| formula | space group | case | theory | remark | result |
|---|---|---|---|---|---|
| Hf5NbPd4Al6 | Amm2, orthorhombic | - | HSE06 | - | mean density of states in a window of roughly ±0.4 eV centred on E_F 0.419 states/eV per atom |
| Zn4Ga | C2/m, monoclinic | - | PET-OMAD-S (machine-learned potential) | - | Hill shear modulus 12.60 GPa; isotropic Young's modulus in the Voigt–Reuss–Hill (VRH) scheme 35.82 GPa; VRH Poisson's ratio 0.421; aggregate compressional wave velocity V_P 3.539 km/s; polycrystalline transverse sound velocity 1.305 km/s; elastic Debye temperature θ_D 179.4 K |
| KTl2AgH4 | Imm2, orthorhombic | - | EV93 | - | m_e* 0.41 m0 |
| MgPtPdGe | F-43m, cubic | point defect Al_Ge, site fraction 1/8 | PBEsol | - | mean density of states in a window of roughly ±0.4 eV centred on E_F 0.430 states/eV per atom |
| Hf3Ta4NbC8 | P2/m | Bi substituting for Ta (site 1 of 3), 1 in 8 | PBEsol | - | mean density of states in a window of roughly ±0.4 eV centred on E_F 0.254 states/eV per atom |
| TaWN2 | Cmc21 | - | TM | - | mean density of states in a window of roughly ±0.4 eV centred on E_F 0.408 states/eV per atom |
| Pd3CuGa2 | P4/mmm, tetragonal | - | HISS | - | mean density of states in a window of roughly ±0.4 eV centred on E_F 0.263 states/eV per atom |
| ordered Hg0.75Zn0.25Te | I-42m, tetragonal | point defect Cu_Hg (site 1 of 2), site fraction 1/12 | PBEsol | - | computed E_gap (HOMO-LUMO) 0.000 eV |
| PtPd6Ag | P4/mmm | neutral Pt-on-Pd antisite (next to 2 Ag, 8 Pd and 2 Pt), 32-atom cell, from the pure elements | PET-MAD-S 1.6 (machine-learned potential) | - | formation energy -0.09 eV |
| Sr3Ga2P4 | C2/c, monoclinic | point defect In_Ga, site fraction 1/8 | PET-OMat-S (machine-learned potential) | - | energy of substitution 0.39 eV |
| Cs2K2HgSb2 | R-3m, rhombohedral | (11-20) facet, 15.2 Å slab | PBEsol+D3(BJ) | - | conduction band minimum below the vacuum level 2.31 eV |
| ZrTiSi | P31m | Ge substituting for Si (next to 6 Ti and 3 Zr), 1 in 9 | HSE06 | - | mean density of states in a window of roughly ±0.4 eV centred on E_F 0.459 states/eV per atom |
| CsScCdCl6 | P312, trigonal | (11-20) facet, 6.7 Å slab | HSE06 | - | computed min. direct gap 5.209 eV |
| U3FePt2Ga3 | P-6 | - | LDA | - | mean density of states in a window of roughly ±0.4 eV centred on E_F 1.637 states/eV per atom; spin polarization near the Fermi level 45.72 %; highest spin moment of any atom 1.214 μ_B; energy relative to the composition-weighted average of UPtGa and UFeGa in their P-62m forms -22.59 meV per atom |
| Al3As2Sb | P63mc, hexagonal | neutral point defect V_Al (next to 4 As), 48 atoms per supercell | r2SCAN | - | average outward breathing displacement of the defect's nearest neighbours -0.057 Å; greatest distance moved by any host atom 0.125 Å |
| Mg5In6Al | Immm, orthorhombic | (001) facet, 20.4 Å slab | r²SCAN+rVV10 | - | mean density of states in a window of roughly ±0.2 eV centred on E_F 0.385 states/eV per atom |
| InAl2BN4 | P-42m | Ti substituting for In, 1 in 8 | r²SCAN+D3(BJ)-ATM | doubtful: it includes the strain energy of another functional's geometry | energy of substitution -2.91 eV |
| Mg4Pt5Cu | P4/mmm, tetragonal | - | MACE-MPA-0 (machine-learned potential) | without LO-TO splitting | highest Γ-point phonon frequency 290 cm-1 |
| Fe2Ir3Zn | P4/mmm | (101) surface, 5.2 Å film | r2SCAN | doubtful: it includes the strain energy of another functional's geometry | surface energy per unit area 2.02 J m⁻² |
| Cd4ZnSeTe4 | I-4m2, tetragonal | neutral point defect Cd_Te (next to 2 Cd and 2 Zn), pure-element reservoirs, 30-atom supercell | HSE06 | - | formation energy 3.54 eV |
| NaCl-type strontium sulfide | - | (001) facet, 17.9 Å slab | LDA | doubtful: it includes the strain energy of another functional's geometry | surface energy per unit area 0.53 J m⁻² |
| CaPtAs | Pmc21, orthorhombic | point defect Hf_Ca (next to 4 As and 6 Pt), site fraction 1/8 | r2SCAN | - | unit-cell parameter a 4.290 Å; b-axis length 8.634 Å; unit cell dimension c 6.722 Å; doped-site bond distance d_avg, averaged over the 10 nearest neighbours 2.949 Å; volume change per atom -2.611 % |
| SrMgAuAg | R3m, rhombohedral | - | r2SCAN | - | volume 25.4 Å3/atom |
| silver aluminum sulfide | Pna21, orthorhombic | (010) facet, 15.7 Å slab | PBEsol | - | conduction band minimum below the vacuum level 4.10 eV |